Compound & Space group & System & Functional & Remark & Specific surface energy [J m⁻²] \\
\hline
rock-salt BaO & - & (110) slab, t$_{film}$ = 5.9 Å & rigid-ion Morse (force field) & - & 1.00 \\
LiAg3Cl4 & C2/m & (100) surface, 19.1 Å film & LDA (VWN) & doubtful: it includes the strain energy of another functional's geometry & 0.25 \\